1. amorphous Al2O3 surface with an OH density of 7.2 nm⁻², reaction [C6H5N]H* + Mo(NMe2)4 → [C6H5N]Mo(NMe2)3* + HNMe2 (Mo(NMe2)4 = tetrakis(dimethylamido)molybdenum) at a full inhibitor layer of aniline (bound by aniline + OH* → C6H6N* + H2O; 4.5 per nm²), less one molecule per cell,, lateral cell area 1.11 nm², under 10 Pa of gas: transition-state theory on rev-vdW-DF2//r2SCAN+rVV10 (remark: not checked against measurements; an unconfirmed saddle; its electronic state is in doubt; one patch of a glass that a learned potential made; the slab has a lower form; with estimated vibrations) Arrhenius activation energy of the reaction from the adsorbed state (250 °C) 2.52 eV, log10 of the rate constant of the reaction from the adsorbed state in s⁻¹ (250 °C) -14.8, log10 of the reverse rate constant in s⁻¹ (250 °C) 9.2, log10 of the reaction probability per collision (250 °C) -28.7
2. bare W(110), reaction HfCp(NMe2)3 → C11H22HfN3* + H* (by C-H scission; HfCp(NMe2)3 = (cyclopentadienyl)tris(dimethylamido)hafnium) at a full inhibitor layer of C6H6 (bound by C6H6 → C6H5* + ½ H2; 2.7 per nm²), less one molecule per cell,, 1.48 nm² cell, gas at 10 Pa: transition-state theory on r2SCAN+rVV10 (remark: not checked against measurements; with estimated vibrations) Arrhenius activation energy of the reaction from the adsorbed state (250 °C) 1.43 eV, log10 of the prefactor of the reaction from the adsorbed state in s⁻¹ (250 °C) 13.1, log10 of the rate constant of the reaction from the adsorbed state in s⁻¹ (250 °C) -0.7, log10 of the reverse rate constant in s⁻¹ (250 °C) -0.1, log10 of the reaction probability per collision (250 °C) -2.8